First-principles data

* AgH₅Mg₂ in Cmcm, orthorhombic: HSE06 hybrid DFT calculated bandgap energy 1.99 eV
* CuMo₃ in Pm3̄n, cubic: EAM (force field) shear modulus (VRH average) 95.81 GPa, modulus of elasticity (Hill average) 247.5 GPa, c11 381.4 GPa, c12 106.3 GPa, c44 74.96 GPa, νH 0.292
* CoGe₂Y in Cmcm, orthorhombic: HSE06 hybrid DFT calculated bandgap energy 0.00 eV
* Au₂Ba₄CNRh₂ in I4/mmm, tetragonal: DFT (PBEsol) electronic DOS in a window of about ±0.2 eV centered on the Fermi energy 0.325 states/eV per atom, shear modulus (VRH average) 27.89 GPa, modulus of elasticity (Hill average) 73.15 GPa, c11 82.15 GPa, c12 48.87 GPa, c13 26.58 GPa